Calculated properties

| Formula | System | Theory | Remark | Result |
|---|---|---|---|---|
| monoclinic zirconium dioxide | Ca incorporated on the Zr sublattice adjacent to the H interstitial (Ca_{Zr}–H_{i}), ground-state configuration in each charge state | HSE06 | not checked against measurements | lowest eigenvalue of the elastic dipole tensor in charge state -1, with the Fermi level at the VBM (positive for lattice expansion) 5.2 eV; second-largest principal value of the elastic dipole tensor P_ij at q = -1 with the Fermi level at the valence band edge (positive sign for expansion) 7.7 eV; highest principal component of the elastic dipole tensor, P_max (charge state -1, Fermi level at the valence band maximum, positive for expansion of the host) 16.1 eV |
| the aqueous cleavage of the Zn-S bond of Zn(OH)(H2O)2-SH (a cluster model of ZnS) by acid hydrolysis with H3O⁺ | 3 further explicit waters, etchant at 1 mol/L, hydrolysis | ωB97M-V/SMD//B3LYP-D4 | this method missed its lab check; the change with temperature is unreliable; the metal has fewer neighbors than in many solids, so may react far more easily than its film; the metal may hold too few waters; ωB97M-V's barriers on metals are below measured ones | maximum Gibbs energy rise from the reactants or any minimum to a later transition state at 80 °C 55.7 kJ mol⁻¹; base-10 logarithm of the per-bond Eyring rate in s⁻¹ at 80 °C and an etchant concentration of 1 mol L⁻¹ 4.6; maximum Gibbs energy rise from the reactants or any minimum to a later transition state at 160 °C 55.8 kJ mol⁻¹; base-10 logarithm of the per-bond Eyring rate in s⁻¹ at 160 °C and an etchant concentration of 1 mol L⁻¹ 6.2 |
| amorphous indium gallium zinc oxide with an atomic ratio of In:Ga:Zn = 4:2:3 | O atom (neighbours Ga at 1.86 Å (which has 4 O), Zn at 1.92 Å (4 O), Zn at 2.05 Å (5 O); 2.64 Å from the defect) at an O vacancy with one H 2.7 Å away (charge -1; as H on metal; the missing O was bonded to 1 In, 1 Ga and 1 Zn; the metals nearest to the vacant site are Zn at 1.8 Å, In at 1.8 Å, In at 2.8 Å, In at 2.9 Å and Ga at 3.1 Å) | LAK on r2SCAN geometries | such values missed their lab check; a learned potential made the glass; metals trap two of the electrons, and in HSE06 such forms are almost never as stable as charge +1; the sign means little, as η is near 1 | ¹⁷O C_Q 5.09 MHz; η_Q 0.91 |
| reaction Ir(CH2CHCHCH2)(Cp)* → Ir(cyclo[CCHCHCHCH])(CH2CHCHCH2)* + H* on Ir(211) precovered with 7.7 O per nm² | in-plane cell area 1.82 nm² | harmonic transition-state theory on optB88-vdW//rev-vdW-DF2 | the same calculation in rev-vdW-DF2 missed its lab check on clean surfaces' barriers; may be too fast, as any rise to the separated fragments isn't counted | log₁₀ of the forward rate constant k_f (s⁻¹) at 200 °C 0.4; log₁₀ of the forward rate constant k_f (s⁻¹) at 300 °C 2.5; log₁₀ of the forward rate constant k_f (s⁻¹) at 400 °C 4.1; log10 γ (reaction probability per gas-phase collision with the surface, no blocking by the layer, 300 °C) 0.0 |
| B-doped anatase TiO2 with 1 B on the Ti sublattice and 1 H at interstitial sites per 16 f.u. | minimum-energy configuration among those examined, no residual stress, sp. gr. P1, anatase parent-cell axes (a ≤ b), monodomain at constant strain and 0 K | PBEsol | the same calculation in r2SCAN+rVV10 missed its lab check | a-axis large-signal dielectric constant κ for a ±1 MV/cm field swing 57.7; induced dipole moment per unit volume along a at 1 MV/cm (stiffer bias polarity) 4.95 μC/cm2; a-axis stored energy density U at 1 MV/cm for the stiffer polarity 2.45 J/cm³; P(1 MV/cm) − P(0) along a in the softer sense 5.09 μC/cm2; stored energy density at 1 MV/cm along a (softer field polarity) 2.53 J/cm³ |
| β-ZrF4(100) with one extra ZrF4 unit | reaction Zr* + 4 F* + PEt3(g) → ZrF4(PEt3)(g) at the added Zr atom (originally bonded to 6 F), surface area of 1.54 nm² per cell | rev-vdW-DF2//r2SCAN+rVV10 | not checked against measurements | overall reaction energy, normalized per atom removed 0.49 eV |
| amorphous In-Ga-Zn oxide (In:Ga:Zn = 10:1:1) | Zn atom (bonded to 4 O; to 5 O without the defect; 2.41 Å from the defect) at an O vacancy with one H 2.1 Å away (charge -1; as H on metal; the missing O was bonded to 3 In and 1 Zn; the metals nearest to the vacant site are In at 1.6 Å, In at 1.8 Å, Zn at 2.4 Å, In at 2.8 Å and In at 3.5 Å) | HSE06 on r2SCAN geometries | such values missed their lab check; a learned potential made the glass; it may ionize in a larger cell; metals trap two of the electrons, and in HSE06 such forms are almost never as stable as charge +1 | ⁶⁷Zn quadrupole coupling constant (C_Q) 25.0 MHz |
| InP (indium phosphide) | O incorporated on the P sublattice adjacent to antisite P on the In sublattice (O_{P}–P_{In}), charge +1, C3v symmetry, local vibrational mode: the 2nd highest of 7 found about its light atoms, 2-fold degenerate | r²SCAN | further local modes may be missing | fraction of the mode's kinetic energy localized on the defect's P atom 0.45; max. E_kin(atom)/E_kin(mode) among the 3 P atoms at 2.27 Å from the defect P 0.18; weight in the mode's kinetic energy distribution (KED) of a single P at 2.27 Å from the defect P, 2nd highest of 3 such atoms 0.17; mode kinetic energy fraction on the 3rd largest contributor of the 3 P neighbours 2.27 Å from the defect's P 0.17 |
| GaN (gallium nitride) | S incorporated on the N sublattice adjacent to a Ga monovacancy (S_{N}–V_{Ga}), spin magnetic moments of 3 and 2 μB in charge states +1 and 0, respectively, metastable in charge state 0 | HSE06 | the spin is unsure | offset ΔQ of the potential energy curve minima for charge states +1 and 0 1.74 amu^½ Å; ΔR_max between charge states +1 and 0 0.11 angstrom |
| HCHO* dissociation to HCO* + H* on CH2CHCH2/Ru(0001) with 2.9 CH2CHCH2 species/nm² | in-plane cell area 1.02 nm² | optB88-vdW//rev-vdW-DF2 | the same calculation in rev-vdW-DF2 missed its lab check on clean surfaces' barriers; an adsorbed state may be short-lived | E_a of the reverse step, with the products adsorbed apart as the reference 0.51 eV |
| GaP (gallium phosphide) | Sb incorporated on the Ga sublattice (Sb_{Ga}), total magnetization (μB): 0 for q = 0, 1 for q = -1 | HSE06 | - | offset ΔQ of the potential energy curve minima for charge states 0 and -1 4.68 amu^½ Å; ΔR_max between charge states 0 and -1 0.38 angstrom |
| amorphous Si2N2O surface bearing 1.7 NH2, 3.4 OH and 3.4 NH nm⁻² | Cl atom (bonded to Hf; one of 4 alike) of intact adsorbed HfCl4, adsorbate coverage of 0.85 per nm² | HSE06 ΔSCF on r2SCAN+rVV10 geometries | not checked against measurements; one small patch, and a learned potential made the glass; the surface is metastable, as it has a lower form | Cl 2p3/2 binding energy shift relative to Cl bonded to Hf in gas-phase HfCl4 -2.51 eV |
| the reaction 2 Ni(Me-amd)2(g) + SiH3CH3(g) → Ni2Si(s) + 4 CH3NC(CH3)NCH2(g) + 7/2 H2(g) + CH3(g) | Me-amd: N,N'-dimethylacetamidinate | ωB97M(2) with measured sublimation enthalpies and rev-vdW-DF2's formation energy of the solid | the same calculation in ωB97M-V missed its lab check | reaction enthalpy at 298 K 4.92 eV |
| clean RuAl(110) | ordered monolayer of the sulfonic acid C8H18O3S (R-SO3H → RSO3* + ½ H2, R = octyl), 3.99 molecules/nm², 1 per cell | rev-vdW-DF2 | this kind of calculation missed its lab check; r2SCAN+rVV10's magnetism here may be an artefact | d_SAM (top uncoated-surface atom to top adsorbate atom, excl. H) 11.0 angstrom |
| thermal ALD of Ni on Ni(111) from Ni(tmeda)Cl2, then N2O | doses: 10 Pa for 2 s then 100 Pa for 10 s, with 5 s purges, tmeda: tetramethylethylenediamine | a mean-field microkinetic model on RPBE//rev-vdW-DF2 (worse than guessing on published processes) | this model missed its lab check; the model has no sink for the precursor's carbon, so any that stays limits growth; the precursor may be bound too weakly, as this method favours another spin; no growth of Ni, with solid C favoured; that may be false, as this functional puts deposition too far uphill | net Ni loading per cycle at T = 100 °C 0.00 atoms/nm²; net Ni loading per cycle at T = 200 °C 0.00 atoms/nm²; net Ni loading per cycle at T = 300 °C 0.030 atoms/nm² |
| hexagonal lanthana | Mn incorporated on the La sublattice (Mn_{La}), charge +1, spin 3/2, about Cs symmetry, nucleus: O with 1 Mn at 1.79 Å and 3 La at 2.55 to 2.70 Å, 1.79 Å from the atom with the most spin, mean of 2 alike | DD-PBE0 on HSE06 geometries | this charge is never the stable one | isotropic ¹⁷O HFCC -4.68 MHz; ¹⁷O dipolar hyperfine coupling T (A∥ = a_iso + 2T) 7.22 MHz; quadrupolar coupling constant χ of oxygen-17 -4.75 MHz; integrated spin magnetization in the atom's Voronoi volume 0.053 electrons |